Computed values

We ran r2SCAN on the (001) facet of GaIr4Ge3 (Pm, monoclinic) (remark: on the Ga side of (001), O next to Ga, H to Ir) and found that its barrier to splitting adsorbed H2O in r2SCAN is 0.51 eV, its transition-state energy for splitting H2O in r2SCAN is -0.08 eV and its energy of H2O's fragments side by side in r2SCAN is -1.05 eV.
When the (010) surface of MgIr5PtZnGa4 (Imm2) is calculated with r2SCAN (remark: on the MgIrPtZn side of (010), nearest to Ir and Mg), the barrier to splitting adsorbed H2O in r2SCAN is 0.72 eV, the transition-state energy for splitting H2O in r2SCAN is -0.02 eV and the energy of H2O's fragments side by side in r2SCAN is -1.42 eV.
We ran r2SCAN on the (11-20) facet of Al3Co2Fe3 (R3m, rhombohedral) (remark: on (11−20), O next to Fe, H to Co and Fe) and found that its barrier to splitting adsorbed H2O in r2SCAN is 0.59 eV, its barrier to splitting gaseous H2O in r2SCAN is 0.04 eV and its transition-state energy for splitting H2O in r2SCAN is 0.04 eV.
When the (001) facet of NbTa3C (C2/m, monoclinic) is calculated with r2SCAN (remark: on (001), O next to Nb and Ta, H to Ta), the barrier to splitting adsorbed H2O in r2SCAN is 0.38 eV, the energy of H2O's fragments side by side in r2SCAN is -3.24 eV and the transition-state energy for splitting H2O in r2SCAN is -0.49 eV.
We ran r2SCAN on the (001) facet of PdW2Ta (P4/mmm, tetragonal) (remark: on the first side of (001), O next to Pd, H to Pd and Ta) and found that its barrier to splitting adsorbed H2O in r2SCAN is 0.90 eV, its barrier to splitting gaseous H2O in r2SCAN is 0.40 eV and its transition-state energy for splitting H2O in r2SCAN is 0.4 eV.
When the (110) facet of half-Heusler CuMgSb is calculated with r2SCAN (remark: on (110), O next to Mg, H to Sb), the barrier to splitting adsorbed H2O in r2SCAN is 0.66 eV and the transition-state energy for splitting H2O in r2SCAN is -0.24 eV.
When the (100) facet of Ta3TiC4 (Pm-3m, cubic) is calculated with r2SCAN (remark: on the TiTaC2 side of (100), O next to Ta, H to C and Ta), the barrier to splitting adsorbed H2O in r2SCAN is 0.49 eV and the transition-state energy for splitting H2O in r2SCAN is -0.2 eV.
When the (10-10) facet of AlHf2N MAX phase (P63/mmc, hexagonal) is calculated with r2SCAN (remark: on (10−10), next to Hf), the barrier to splitting adsorbed H2O in r2SCAN is 0.26 eV and the transition-state energy for splitting H2O in r2SCAN is -0.6 eV.
When the (010) facet of AuNb2C (Cmcm, orthorhombic) is calculated with r2SCAN (remark: on (010), O next to Nb, H to Au and Nb), the barrier to splitting adsorbed H2O in r2SCAN is 0.51 eV, the barrier to splitting gaseous H2O in r2SCAN is 0.05 eV, the energy of H2O's fragments side by side in r2SCAN is -1.29 eV and the transition-state energy for splitting H2O in r2SCAN is 0.05 eV.
We ran r2SCAN on the (001) surface of Ni2Cu49Ge6 (C2/m) (remark: on the second side of (001), next to Cu) and found that its barrier to splitting adsorbed H2O in r2SCAN is 1.04 eV, its barrier to splitting gaseous H2O in r2SCAN is 0.56 eV, its energy of H2O's fragments side by side in r2SCAN is -0.28 eV and its transition-state energy for splitting H2O in r2SCAN is 0.56 eV.
When the (0001) facet of Au2Ta6C3 (R-3m, rhombohedral) is calculated with r2SCAN (remark: on (0001), next to Au), the barrier to splitting adsorbed H2O in r2SCAN is 1.42 eV.
When the (11-20) surface of Ti3Co4Ga (R-3m) is calculated with r2SCAN (remark: on (11−20), O next to Ti, H to Co and Ti), the barrier to splitting adsorbed H2O in r2SCAN is 0.39 eV and the transition-state energy for splitting H2O in r2SCAN is -0.54 eV.
We ran r2SCAN on the (111) surface of CoNi3Si8 (Pm-3m) (remark: on (111), O next to Si, H to Ni) and found that its barrier to splitting adsorbed H2O in r2SCAN is 0.46 eV, its barrier to splitting gaseous H2O in r2SCAN is 0.19 eV and its transition-state energy for splitting H2O in r2SCAN is 0.19 eV.
When the (010) surface of Na2PdPtCuAg (P21/m) is calculated with r2SCAN (remark: on (010), O next to Ag and Na, H to Pt), the barrier to splitting adsorbed H2O in r2SCAN is 0.48 eV and the transition-state energy for splitting H2O in r2SCAN is -0.2 eV.
We ran r2SCAN on the (100) facet of AlTi3C (Pm-3m, cubic) (remark: on the TiAl side of (100), O next to Ti, H to Al and Ti) and found that its barrier to splitting adsorbed H2O in r2SCAN is 0.61 eV, its energy of H2O's fragments side by side in r2SCAN is -1.59 eV and its transition-state energy for splitting H2O in r2SCAN is -0.32 eV.
When the (10-11) facet of Bi5Pb15Tl7O (R3m, rhombohedral) is calculated with r2SCAN (remark: on the O side of (10−11), O next to Pb, H to O), the barrier to splitting adsorbed H2O in r2SCAN is 0.25 eV, the transition-state energy for splitting H2O in r2SCAN is -0.1 eV and the energy of H2O's fragments side by side in r2SCAN is -0.29 eV.
We ran r2SCAN on the (100) facet of Al17Co6Fe2Ge3 (Amm2, orthorhombic) (remark: on the second side of (100), O next to Al, H to Al and Co) and found that its barrier to splitting adsorbed H2O in r2SCAN is 0.20 eV and its transition-state energy for splitting H2O in r2SCAN is -0.56 eV.
When the (0001) facet of PbTiHfN (P-6m2, hexagonal) is calculated with r2SCAN (remark: on the Hf side of (0001), nearest to Hf), the barrier to splitting adsorbed H2O in r2SCAN is 0.19 eV and the transition-state energy for splitting H2O in r2SCAN is -0.69 eV.
We ran r2SCAN on the (100) facet of Pt7Ni3Co5 (Cmmm, orthorhombic) (remark: on the first side of (100), O next to Ni and Pt, H to Pt) and found that its barrier to splitting adsorbed H2O in r2SCAN is 0.60 eV, its barrier to splitting gaseous H2O in r2SCAN is 0.01 eV and its transition-state energy for splitting H2O in r2SCAN is 0.01 eV.
We ran r2SCAN on the (100) facet of B19 IrW (remark: on (100), O next to W, H to Ir and W) and found that its barrier to splitting adsorbed H2O in r2SCAN is 0.45 eV, its transition-state energy for splitting H2O in r2SCAN is -0.24 eV and its energy of H2O's fragments side by side in r2SCAN is -1.65 eV.
We ran r2SCAN on the (001) facet of NiFeB (C2, monoclinic) (remark: on the second side of (001), O next to Fe and Ni, H to B and Ni) and found that its barrier to splitting adsorbed H2O in r2SCAN is 0.70 eV and its transition-state energy for splitting H2O in r2SCAN is -0.02 eV.
We ran r2SCAN on the (111) surface of Cu2GaS3 (Fdd2) (remark: on the CuS side of (111), nearest to Cu and S) and found that its barrier to splitting adsorbed H2O in r2SCAN is 0.62 eV, its energy of H2O's fragments side by side in r2SCAN is -0.27 eV and its transition-state energy for splitting H2O in r2SCAN is -0.26 eV.
We ran r2SCAN on the (110) surface of Ru2VGe (Fm-3m) (remark: on (110), O next to V, H to Ru and V) and found that its barrier to splitting adsorbed H2O in r2SCAN is 0.52 eV, its transition-state energy for splitting H2O in r2SCAN is -0.29 eV and its energy of H2O's fragments side by side in r2SCAN is -1.80 eV.
When the (101) facet of AlZn2Cu3Pt8Ni2 (P4/mmm, tetragonal) is calculated with r2SCAN (remark: on the NiPt4CuZnAl side of (101), O next to Al, H to Pt), the barrier to splitting adsorbed H2O in r2SCAN is 0.51 eV and the transition-state energy for splitting H2O in r2SCAN is -0.12 eV.